DFT results

[DD-RSH-CAM] ordered In0.25Al0.75As in P-43m, no. 215, Fe(Al) defect, alloy with ordered site occupancies: distance from the Fe atom to its nearest neighbour, As (charge 0) = 2.49 Å, displacement of the Fe atom from the lattice site (charge 0) = 0.00 Å, distance from the Fe atom to its nearest neighbour, As (charge -1) = 2.53 Å, displacement of the Fe atom from the lattice site (charge -1) = 0.00 Å